First-principles data

Crystal	Case	Functional	Remark	Si 2p3/2 binding energy (referenced to the vacuum level of the adsorbate-free surface, calibrated to one measured line) [eV]	Si 2p3/2 BE shift from the substrate signal [eV]
clean silicon (111) surface with its 2×2 adatom–rest-atom reconstruction	surface Si atom (bonded to H and 3 Si; 1.1 Å below the adsorbate-free surface's top heavy atom) beside reacted H2S (split into SH (on Si) and H (on Si)), areal coverage of 0.65 per square nanometer	PBEsol ΔSCF on r²SCAN+rVV10 geometries	its lab check passed, but had no case like this; the real surface's full reconstruction is left out; other products may be lower	104.37	0.15